Calculated properties

r2SCAN run on K₂Pt₃Pb (space group P6₃/mmc) finished: formation energy from the elements = -0.22 eV per atom
r2SCANh run on ScWO4 (space group P-1) finished: formation energy from the elements = -2.89 eV per atom
r2SCAN+U run on Sr₃NiScO₆ (space group C2/c) finished: formation energy from the elements = -2.87 eV per atom
r2SCAN run on Ca2Co3Zn14 (space group R-3m) finished: formation energy from the elements = -0.18 eV per atom